{"compound": "ordered GeTe0.8Se0.2", "space_group": "C2/m, no. 12", "method": "HSE06 hybrid DFT", "calculated smallest direct band-gap energy E_g,dir [eV]": 0.41, "calculated band gap with SOC [eV]": 0.27, "calculated smallest direct gap including spin–orbit coupling (SOC) [eV]": 0.27}
{"compound": "CaCs2P4O12", "space_group": "I-4, no. 82", "method": "r2SCAN meta-GGA", "nearest-neighbour P–O distance [angstrom]": 1.48, "nearest-neighbour Ca–O distance [angstrom]": 2.50, "nearest-neighbour Cs–O distance [angstrom]": 2.94}